DFT results

H* on Mo(111), hydrogen overlayer of 15.5 atoms/nm² (8 per cell), most loosely bound atom at its most stable binding site, others left adsorbed by rev-vdW-DF2 => maximum displacement of a substrate atom due to all H atoms in the supercell 0.16 angstrom, energy needed to deform the host lattice to accommodate all H atoms in the cell 0.50 eV
C* on Al/Ru-terminated RuAl(110), 1.3 C/nm², most stable site by rev-vdW-DF2 => largest atomic displacement in the host lattice 0.07 angstrom, elastic strain energy stored in the host lattice 0.09 eV
activated complex for oxygen diffusion into the silicon-terminated (110) face of Mo3Si, 10.3 O nm⁻² adsorbed layer with 7 atoms per cell, most weakly bound atom, between its lowest-energy site at depth 0 to 2.15 Å and that at depth 2.15 to 4.3 Å, other atoms of the layer left on the surface by rev-vdW-DF2 => maximum displacement of a substrate atom due to all O atoms in the supercell 0.33 angstrom, energy needed to deform the host lattice to accommodate all O atoms in the cell 2.52 eV
subsurface interstitial O under the stepped Rh(211) surface, the most weakly bound atom of an adsorbed layer of 5.6 O atoms/nm² (4 per cell), with the others left on the surface, most stable site 2.15 to 4.3 Å deep by rev-vdW-DF2 => maximum displacement of a substrate atom due to all O atoms in the supercell 0.40 angstrom, energy needed to deform the host lattice to accommodate all O atoms in the cell 2.39 eV
subsurface interstitial N under the ferromagnetic Co(0001) surface, 5 N adatoms per cell (10.5 nm⁻²), the most weakly bound one moved to its preferred site between 2.15 and 4.3 Å deep while the rest remain adsorbed by rev-vdW-DF2 => maximum displacement of a substrate atom due to all N atoms in the supercell 0.33 angstrom, energy needed to deform the host lattice to accommodate all N atoms in the cell 1.06 eV
transition state for P diffusion into Ru(10-11), P coverage 1.5 nm⁻², path between the lowest-energy surface site and the lowest-energy site at 2.15–4.3 Å depth by rev-vdW-DF2 (remark: the saddle leads to a state with a displaced host atom) => largest atomic displacement in the host lattice 0.72 angstrom, elastic strain energy stored in the host lattice 3.58 eV
the transition state for diffusion of F into the Si-terminated PtSi(011) surface, axes b < a < c, 1.3 F atoms/nm², between its most stable site on the surface and that up to 2.37 Å deep by rev-vdW-DF2 (remark: the saddle leads to a state with a displaced host atom) => largest atomic displacement in the host lattice 1.72 angstrom, elastic strain energy stored in the host lattice 2.46 eV
TS geometry for migration of atomic nitrogen into the NiSi(010) surface terminated by both Ni and Si, b < a < c, 1.7 × 10¹⁴ cm⁻² N, between the most stable sites down to 2.15 Å and from 2.15 to 4.3 Å below the surface by rev-vdW-DF2 (remark: the saddle leads to a state with a displaced host atom) => largest atomic displacement in the host lattice 1.87 angstrom, elastic strain energy stored in the host lattice 2.17 eV
the transition state for diffusion of O into the N-terminated ε-TaN(10-11) surface, the most weakly bound atom of an adsorbed layer of 9.5 O atoms/nm² (8 per cell), with the others left on the surface, between its most stable site on the surface and that up to 2.15 Å deep by rev-vdW-DF2 (remark: the layer reconstructs the surface, and other reconstructions may be lower; the highest saddle may be that of a move along the surface; the saddle leads to a state with a displaced host atom) => maximum displacement of a substrate atom due to all O atoms in the supercell 1.61 angstrom, energy needed to deform the host lattice to accommodate all O atoms in the cell 14.70 eV